Calculated properties

| Compound | Space group | Case | Method | Remark | Result |
|---|---|---|---|---|---|
| Y2Co2Zn | P4/mbm | Al substituting for Zn, 1 in 6 | r2SCAN+rVV10 | doubtful: it includes the strain energy of another functional's geometry | substitution energy -1.94 eV |
| rhombohedral Ba₂IrCu | #160 | neutral Cu_{Ir} defect, 28 atoms/cell | r²SCAN | - | average outward displacement of the defect's nearest neighbors -0.021 Å; largest displacement of a host atom 0.090 Å |
| tetragonal AgCu₆ | #139 | Au_{Ag} defect, 1 of 5 replaced | LDA | - | near-Fermi-level density of states (DOS, window half-width ≈ 0.4 eV) 0.283 states/eV per atom |
| monoclinic Zn₆S₅Te(100) surface | #5 | thickness t = 17.4 Å | r²SCAN | - | calculated minimum direct energy gap 2.328 eV |
| orthorhombic MgAs₂ | #64 | - | PET-OMAD-S (machine-learned potential) | - | atomic volume 21.2 A^3/atom |
| SrBiAs | Cmcm | neutral Bi vacancy, 30-atom cell, from the pure elements | r²SCAN | doubtful: the cells may differ in a second way, such as a distortion that only some of them made, so their differences needn't come from the stated change | formation enthalpy 0.61 eV |
| triclinic Hf₂TiSSe₅ | #1 | - | r2SCAN+D3(BJ) | - | atomic volume 23.6 A^3/atom |
| tetragonal Y₂PdGe₂ | #127 | - | MS-B86bl | doubtful: it includes the strain energy of another functional's geometry | ΔEf -0.96 eV/atom |
| Ge3Te4 | - | (001) film, about 12 Å thick, with S for the outermost Te | OFR2 | - | electron work function 5.11 eV |
| orthorhombic BaZn₅ | #63 | Ca_{Ba} defect, 1 of 4 replaced | SevenNet-l3i5 (machine-learned potential) | - | substitution energy 0.12 eV |
| tetragonal Pd₂Cu₂InSn(100) surface | #107 | thickness t = 5.6 Å | GGA-PBEsol | - | electron work function 4.46 eV |
| rhombohedral Ta₄Cr₃C₇ | #146 | - | PBEsol+DMFT | - | long-time d-shell moment in the paramagnet (maximum over sites) 1.548 Bohr magnetons; largest equal-time local magnetic moment of any d shell 2.375 Bohr magnetons |
| tetragonal Pt₂AgGa | #123 | Ge_{Ga} defect, 1 of 8 replaced | GGA-PBEsol | - | substitution energy 0.81 eV |
| Ta2NbW4 | Cm | neutral W vacancy (site 3 of 4), 28-atom cell | r2SCAN+D3(BJ) | - | near-Fermi-level density of states (DOS, window half-width ≈ 0.4 eV) 0.707 states/eV per atom |
| rhombohedral Ba₂PrSbO₆ | #148 | - | PBEsol+SOC | - | largest on-site spin moment 1.759 Bohr magnetons; magnitude of the largest atomic orbital magnetic moment 1.455 Bohr magnetons |
| rhombohedral TaMo₆ | #148 | Nb_{Ta} defect, 1 of 5 replaced | r²SCAN | - | substitution energy 0.09 eV |
| tetragonal Rb₂CrF₅ | #123 | neutral Fᵢ defect, 32 atoms/cell | GGA-PBEsol | doubtful | total spin magnetic moment of the cell 0.000 Bohr magnetons; largest on-site spin moment 2.246 Bohr magnetons |
| BaAgSeF | P4/nmm | - | GGA-PBEsol | - | calculated maximum bandgap in the neighbourhood of the Fermi energy 1.272 eV; calculated occupied-unoccupied gap 1.272 eV |
| SrCa3Ru2Ga2 | Cm | - | HSE03 | - | calculated energy band gap 0.00 eV |
| trigonal Zr₆FeSb₂ | #157 | Hf_{Zr} defect (14-fold site), 1 of 18 replaced | r²SCAN | - | substitution energy 0.04 eV |
| L12 CrPt3 | Pm-3m | Co substituting for Cr, 1 in 8 | r²SCAN | doubtful | near-Fermi-level density of states (DOS, window half-width ≈ 0.4 eV) 1.108 states/eV per atom; total spin magnetic moment of the cell 23.73 Bohr magnetons |
| stannite CZTSe | - | Cr_{Cu} defect, 1 of 8 replaced | GGA-PBEsol | - | substitution energy 0.93 eV |
| PdGeSe4 | P2/m | sheet, 1 layer | rVV10 | - | ionization potential 5.65 eV |
| tetragonal ordered CoGa₀.₇₅Al₀.₂₅(110) surface | #123 | thickness t = 6.0 Å | LDA | - | near-Fermi-level density of states (DOS, window half-width ≈ 0.2 eV) 0.948 states/eV per atom |